First-principles data

PBEsol predicts that YSbO4 (P2/c) has a volume of 12.5 Å³/atom. G0W0@r2SCAN gives beta-lithium orthophosphate a calculated excess of the least direct gap over the band gap by G0W0, before the exciton of 0.12 eV. r²SCAN gives InGaTe2 (Cm) a calculated least direct gap of 0.82 eV. r2SCAN+U gives Cu4CrF15 (C2/c, monoclinic) a largest atomic moment of 2.17 μB and a magnetisation of 0.00 T.